## a free-standing (-111) film of 5 cation layers cut from monoclinic (P21/c) Hf0.5Zr0.5O2, Hf and Zr in alternate planes, with 1 HF taken up on each face per 44 Å² cell
r2SCAN+rVV10 results
remark: not checked against measurements; sensitive to the arrangement of H
mean bond length of F bound to 1 cation (at the face with the higher vacuum level): 2.03 Å
mean Bader charge of F bound to 1 cation (at the face with the higher vacuum level): -0.78 e
mean bond length of O bound to 3 cations (at the face with the higher vacuum level): 2.13 Å
mean Bader charge of O bound to 3 cations (at the face with the higher vacuum level): -1.32 e
mean bond length of O bound to 4 cations (at the face with the higher vacuum level): 2.18 Å
mean Bader charge of O bound to 4 cations (at the face with the higher vacuum level): -1.35 e

## Pca2_1 ZrO2 (111) slab in vacuum (5 cation layers), 1 by 2 cell, polar axis c, positive face gains 1 F⁻ and negative face has as many O swapped out for F per 92 Å² cell
r2SCAN+rVV10 results
remark: not checked against measurements
mean bond length of F bound to 1 cation (at the polarization's positive face): 1.93 Å
mean Bader charge of F bound to 1 cation (at the polarization's positive face): -0.72 e
mean bond length of O bound to 2 cations (at the polarization's positive face): 2.02 Å
mean Bader charge of O bound to 2 cations (at the polarization's positive face): -1.28 e
mean bond length of O bound to 3 cations (at the polarization's positive face): 2.17 Å
mean Bader charge of O bound to 3 cations (at the polarization's positive face): -1.34 e

## Pca2_1 HfO2 (100) slab in vacuum (6 cation layers), polar axis [001], F-substituted surfaces, 2 O per 25 Å² on each face exchanged for 2 F apiece
r2SCAN+rVV10 results
remark: not checked against measurements
mean bond length of F bound to 1 cation (at the surface): 1.90 Å
mean Bader charge of F bound to 1 cation (at the surface): -0.66 e
mean bond length of F bound to 2 cations (at the surface): 2.09 Å
mean Bader charge of F bound to 2 cations (at the surface): -0.73 e
mean bond length of O bound to 3 cations (at the surface): 2.11 Å
mean Bader charge of O bound to 3 cations (at the surface): -1.32 e